Computed values

- the reaction Ru(C6H6)* → Ru* + C6H6* on Ru(10-15): harmonic transition-state theory on optB88-vdW//rev-vdW-DF2 (remark: the same calculation in rev-vdW-DF2 missed its lab check on barriers) log10 k_fwd (s⁻¹) at 200 °C 3.6, log10 k_fwd (s⁻¹) at 300 °C 5.2, log10 k_fwd (s⁻¹) at 400 °C 6.2, 300 °C reverse rate constant per site at unit coverages, log10(k/s⁻¹) 6.7
- non-crystalline SiCN hydrogenated to 39 at.% H (cell formula Si36N22C28H54), reaction Si-CH3 + HCl → Si-Cl + CH4 of one molecule with one Si-CH3 bond, at one 1.87 Å bond picked as typical, with the attacked Si bonded to 1 H and 3 C, and the leaving C to 3 H and 1 Si at angles of 105°, 113° and 114° to the bond: r2SCAN+rVV10 (remark: the glass is a bond-switching model; the highest of 2 saddles; a higher saddle may lie on the way) transition-state ΔZPE with respect to the free molecule and the bare glass 0.00 eV
- bare (0001) face of beta-Si3N4, surface Si atom (bonded to 3 N, and to N of the adsorbate; 0.2 Å below the adsorbate-free surface's top heavy atom; one of 3 alike) beside intact adsorbed Hf(NMe2)4, coverage 0.67 per nm²: HSE06 ΔSCF on r2SCAN+rVV10 geometries (remark: its lab check passed, but had no case like this; the surface is metastable, as it has a lower form; partly dissociated, with a bond stretched by over 18%) binding energy E_b of the silicon 2p3/2 level with respect to the vacuum level of the surface without adsorbates (calibrated to one measured line) 107.10 eV, binding energy offset of the silicon 2p3/2 photoemission peak from the substrate's own peak 0.29 eV
- amorphous SiO2 with 4.1 OH per nm², reaction O-[C5H13O2Si]* + MoCl5 → O-MoCl4* + [C5H13O2Si]Cl at a full inhibitor layer of trimethoxy(propyl)silane (bound by Si(nPr)(OMe)3 + H* → SiC5H13O2* + CH4O; 2.8 per nm²), less one molecule per cell,, 1.45 nm² cell, gas at 10 Pa: transition-state theory on rev-vdW-DF2//r2SCAN+rVV10 (remark: not checked against measurements; one patch of a glass that a learned potential made; the slab has a lower form; with estimated vibrations) lg(r_net / s⁻¹) per site, competing pathways excluded, T = 250 °C -14.7, lg(r_net / s⁻¹) per site, competing pathways excluded, T = 400 °C -11.6, lg(r_net / s⁻¹) per site, competing pathways excluded, T = 550 °C -9.7
- gaseous MoCl4: PBE0-D3(BJ)//ωB97X-D3(BJ) (remark: the singlet is spin-contaminated, so the true gap may be twice this) singlet–triplet gap (E_S − E_T) 35.2 kJ mol⁻¹
- bare AlN(10-10), Al atom (in AlCl2; bonded to 2 Cl, and to 2 N and Al of the surface) of reacted AlCl3 (split into AlCl2 (on Al and N) and Cl (on Al)), coverage 1.08 per nm²: HSE06 ΔSCF on r2SCAN+rVV10 geometries (remark: not checked against measurements; other products may be lower) Al 2p3/2 core-level shift with respect to Al bound to 3 Cl atoms in gaseous AlCl3 -2.84 eV
- GaEt3 adsorbed on Si(100)-(2×1), with one H on each dimer atom, coverage 0.85 per nm², intact: rev-vdW-DF2//r2SCAN+rVV10 (remark: not checked against measurements) E_ads (negative for stable adsorption) -0.61 eV
- melt-quenched amorphous InGaZnO4 (quench rate 270 K/ps), Zn atom (bonded to 4 O; to 6 O without the defect; 2.03 Å from the defect) at an O vacancy (charge 0; the missing O was bonded to 2 In and 2 Zn; nearest metals In at 1.4 Å, Zn at 2.0 Å, Zn at 2.0 Å, Zn at 3.3 Å and Ga at 3.3 Å): r2SCAN meta-GGA (remark: such values missed their lab check; a learned potential made the glass; the structure isn't a minimum in HSE06; includes a lasting rearrangement of the glass) nuclear quadrupole coupling constant C_Q of ⁶⁷Zn -8.1 MHz, electric field gradient asymmetry parameter 0.40
- a bilayer of H-WSTe (S-W-Te from the bottom) on WSe2 in AbA CaC stacking, sites lettered from the bottom, anions in capitals, strained to a common lattice: r2SCAN+rVV10 (remark: not checked against measurements) Γ-point valence band edge referenced to the upper vacuum level -3.745 eV, projected weight of the highest-energy valence band state on layer 1 from the bottom 64 %, projected weight of the highest-energy valence band state on layer 2 from the bottom 36 %, E_C − E_vac,top at 0.56 of the Γ→K path -3.051 eV, layer 1 character of the conduction-band minimum (bottom layer = 1) 3 %, layer 2 character of the conduction-band minimum (bottom layer = 1) 97 %
- the gas-phase reaction InMe2(SMe) → InMe2 + SMe: ωB97M(2)//PBE0-D3(BJ) (remark: not checked against measurements) ΔH_diss(298 K) of the bond 308.0 kJ mol⁻¹
- the gas-phase dissociative electron attachment e⁻ + InCl2(Me-amd) → InCl2⁻ + Me-amd, Me-amd: N,N'-dimethylacetamidinato: B2GP-PLYP-D3(BJ)//ωB97X-D3(BJ) (remark: not checked against measurements) thermodynamic threshold (T = 0 K) 0.33 eV
- gaseous Te(SH)⁻, singlet, anion of: (sulfanyl)tellurium: ωB97X-D3(BJ) zero-point vibrational energy (ZPVE) 0.236 eV
- reaction Rh(CH2CHCHCH2)(Cp)* + O* → Rh(Cp)* + CH2CHCHCH2O* on Rh(211): r2SCAN+rVV10//rev-vdW-DF2 (remark: this method puts whole depositions too far uphill; the slab's lower magnetic state isn't used) surface reaction energy ΔE, each adsorbate in its own cell -0.68 eV
- tetragonal polymorph of Hf0.5Zr0.5O2 (P42/nmc) with germanium replacing 6.25% of the host cations, clamped to the polar phase's (001) plane at +2% biaxial strain, in its own lowest orientation, one quasi-random Hf15Zr15Ge2O64 cell: r2SCAN+rVV10 (remark: not checked against measurements; the tetragonal cell is distorted, and is tetragonal only on average) ⟨ε_∞⟩ 4.74
- gaseous Mo(CO)5(PF3), name: pentacarbonyl(trifluorophosphine)molybdenum: ωB97M-V without VV10//ωB97X-D3(BJ) μ_tot 0.62 D
- the reaction Si(CH3)2(N(CH3)2)* → N(CH3)2* + Si(CH3)2* on Mo(110): r2SCAN+rVV10//rev-vdW-DF2 (remark: the same calculation in rev-vdW-DF2 missed its lab check) barrier height from the adsorbed reactant to the transition state 0.75 eV
- bare rutile SnO2(110), reaction HfCl4 → HfCl3* + Cl* (dissociative adsorption), 1.29 nm² cell: transition-state theory on r2SCAN+rVV10 (remark: this method missed its lab check on barriers; sensitive to the slab's thickness; the saddle may be that of another motion) base-10 logarithm of the rate constant (s⁻¹) at 100 °C, with the adsorbed state as the initial state 6.5, base-10 logarithm of the rate constant (s⁻¹) at 200 °C, with the adsorbed state as the initial state 7.9, base-10 logarithm of the rate constant (s⁻¹) at 300 °C, with the adsorbed state as the initial state 8.9, base-10 logarithm of the rate constant (s⁻¹) at 400 °C, with the adsorbed state as the initial state 9.5
- gaseous CrF3: ωB97M-V//PBE0-D3(BJ) relative energy of the broken-symmetry doublet (quartet = 0) 83.2 kJ mol⁻¹
- gas-phase dissociation Rh(MeCp)(cod)⁺ → Rh(cod) + MeCp⁺, cod: 1,5-cyclooctadiene: ωB97M-V//ωB97X-D3(BJ) (remark: not checked against measurements; a ground state's spin is unsure) D(0 K) 5.51 eV
- amorphous In-Ga-Zn oxide (In:Ga:Zn = 2:1:2), In atom (bonded to 4 O; 2.44 Å from the defect) at interstitial H (charge +1; as a hydroxyl; nearest metals Ga at 2.4 Å, In at 2.4 Å, In at 2.7 Å, Zn at 2.8 Å and Zn at 3.0 Å): HSE06 on r2SCAN geometries (remark: such values missed their lab check, which had only other elements; a learned potential made the glass) C_Q(¹¹⁵In) 329 MHz
- Al-doped polar orthorhombic (Pca2_1) ZrO2 with Al on 6.25% of cation sites, compensating vacancies on 1.56% and uncompensated vacancies on 3.12% of the O sites, stress-free, one quasi-random Zr30Al2O61 cell, uniform polarization reversal with oxygen crossing the cation planes, through Pbcm: GGA-PBEsol (remark: not checked against measurements) ΔE_sw (switching barrier) 134.3 meV per formula unit, energy difference between the reversed and initial states at fixed dopant positions 48.5 meV per formula unit, c-axis spontaneous polarization, half the polarization change on switching 70.0 μC/cm2
- amorphous 2:3:1 indium-gallium-zinc oxide, In atom (with a share of the trapped electrons; neighbours O at 2.12, 2.14, 2.17 and 2.22 Å; nearest metal Ga at 2.75 Å; 3.86 Å from the defect) at interstitial H (charge -1; as a hydroxyl; nearest metals Ga at 2.5 Å, Ga at 2.7 Å, In at 2.8 Å, In at 3.0 Å and Ga at 3.2 Å): LAK ΔSCF on r2SCAN geometries (remark: not checked against measurements; a learned potential made the glass; it may ionize in a larger cell; metals trap two of the electrons, and in HSE06 such forms are almost never as stable as charge +1; without the cell's charged background, about 0.2 eV higher per unit of positive charge) ΔBE(In 3d) relative to the In mean in the defect-free film -0.39 eV
- cubic Al3Li (Pm-3m), atomic site-swapping disorder, long-range order parameter 0.74, where 1 is ordered and 0 random: r2SCAN on PBEsol geometries density of states at the Fermi level 0.33 states/(eV atom), E − E_perfect per atom 0.022 eV atom⁻¹
- reaction TiI4* + SiI3* → TiI3* + SiI4* on Si-terminated C49-TiSi2(021) (axes a < c < b): harmonic transition-state theory on rev-vdW-DF2 (remark: this method missed its lab check on barriers; close to its periodic image, so may depend on the cell's size; further bonds break past the saddle) 300 °C reverse rate constant per site at unit coverages, log10(k/s⁻¹) 13.1